Calculated properties

According to PBEsol, AlFe2Co3 (P-3m1) has a net spin moment of 1.6 μ_B/atom.
At the vdW-DF level, the (110) surface of WFe2Al (Fm-3m, cubic) (8.3 Å slab) (remark: not the ground state) shows a net spin moment of 0.2 μ_B/atom.
According to PBE, Co2NiCu (C2/m, monoclinic) has a net spin moment of 0.9 μ_B/atom.
According to PBEsol, BaNbMnAs2 (I-4m2, tetragonal) has a net spin moment of 0.4 μ_B/atom.